First-principles data

According to DFT-r2SCAN, the 197Au Mössbauer spectrum of VPdAu (C2/c) has a Mössbauer quadrupole splitting of gold of -0.37 mm/s, a Vzz at the Au nucleus of -3.36 ×10²¹ V/m² and an EFG asymmetry (Au) of 0.47.
According to DFT-r2SCAN, iridium-193 Mössbauer spectra of monoclinic Ir2Zn3 (#12) has a Mössbauer quadrupole splitting of iridium of -1.86 mm/s, a Vzz at the Ir nucleus of -11.5 ×10²¹ V/m² and an EFG asymmetry (Ir) of 0.57.
According to DFT-r2SCAN, the 193Ir Mössbauer spectrum of CaHfIr2 (P4/mmm) has a Mössbauer quadrupole splitting of iridium of 1.64 mm/s, a Vzz at the Ir nucleus of 10.6 ×10²¹ V/m² and an EFG asymmetry (Ir) of 0.00.
According to r2SCAN+rVV10, gold-197 Mössbauer spectra of orthorhombic NaAuPo (#62) has a Mössbauer quadrupole splitting of gold of -3.85 mm/s, a Vzz at the Au nucleus of -35.1 ×10²¹ V/m² and an EFG asymmetry (Au) of 0.46.